We ran transition-state theory on optB88-vdW//r²SCAN+rVV10 on the reaction N-H* + Ru(C6H6)(chd) → N-Ru(C6H6)(chd·H)* (Ru(C6H6)(chd) = (benzene)(1,3-cyclohexadiene)ruthenium) on β-Si3N4(0001) with 6.0 OH and 6.0 NH per nm² (1.50 nm² cell, gas at 10 Pa) (remark: r2SCAN+rVV10 missed its lab check on sticking probabilities; a higher saddle may lie on the way; a lower path may exist; a spin crossing wasn't calculated; other bonds change too; the path runs on past a lower product; the product can fall back, so it assumes a further step that takes 1 s; the saddle may be that of another motion; the slab has a lower form; with estimated vibrations) and found that its log10 of the site-normalised net rate (s⁻¹) at 150 °C, parallel reactions not considered is -41.7, its log10 of the site-normalised net rate (s⁻¹) at 250 °C, parallel reactions not considered is -36.5, its log10 of the site-normalised net rate (s⁻¹) at 350 °C, parallel reactions not considered is -33.0 and its log10 of the site-normalised net rate (s⁻¹) at 450 °C, parallel reactions not considered is -30.4.

We ran transition-state theory on optB88-vdW//r²SCAN+rVV10 on the reaction Cl* + MoF6 → F* + MoF5Cl on chlorinated m-HfO₂(1̄11) (2.3 terminal Cl/nm², 6.9 bridging Cl/nm²) (in-plane cell area 1.31 nm², pressure of the gas 10 Pa) (remark: r2SCAN+rVV10 missed its lab check on sticking probabilities; includes the strain of a crowded layer; the saddle covers only part of the step) and found that its log10 of the site-normalised net rate (s⁻¹) at 150 °C, parallel reactions not considered is -8.4, its log10 of the site-normalised net rate (s⁻¹) at 250 °C, parallel reactions not considered is -7.0, its log10 of the site-normalised net rate (s⁻¹) at 350 °C, parallel reactions not considered is -6.0 and its log10 of the site-normalised net rate (s⁻¹) at 450 °C, parallel reactions not considered is -5.3.

When the reaction Ru(EtCp)2 → C14H17Ru* + H* (by C-H scission, on the surface's metal atoms; Ru(EtCp)2 = bis(ethylcyclopentadienyl)ruthenium) at a full inhibitor layer of butanoic acid (bound by nPrCOOH → C4H7O2* + ½ H2; 5.6 per nm²) on clean (100)-oriented TiN surface (in-plane cell area 1.78 nm², pressure of the gas 10 Pa) is calculated with transition-state theory on rev-vdW-DF2//r²SCAN+rVV10 (remark: not checked against measurements; from a constrained structure, not a true saddle; the final products' energy is unknown; with estimated vibrations), the log10 of the site-normalised net rate (s⁻¹) at 150 °C, parallel reactions not considered is -51.8, the log10 of the site-normalised net rate (s⁻¹) at 250 °C, parallel reactions not considered is -42.1 and the log10 of the site-normalised net rate (s⁻¹) at 350 °C, parallel reactions not considered is -35.5.

When the reaction MoO2Cl2 → MoO2Cl* + Cl* at a full inhibitor layer of bis(dimethylamino)dimethylsilane (bound by SiMe2(NMe2)2 → SiC4H12N* + C2H6N*; 1.3 per nm²) on bare C54-TiSi2(001) (1.57 nm² cell, gas at 10 Pa) is calculated with transition-state theory on optB88-vdW//r²SCAN+rVV10 (remark: not checked against measurements; an upper limit; the slab has a lower form; with estimated vibrations), the log10 of the site-normalised net rate (s⁻¹) at 250 °C, parallel reactions not considered is 4.2, the log10 of the site-normalised net rate (s⁻¹) at 400 °C, parallel reactions not considered is 4.2 and the log10 of the site-normalised net rate (s⁻¹) at 550 °C, parallel reactions not considered is 4.1.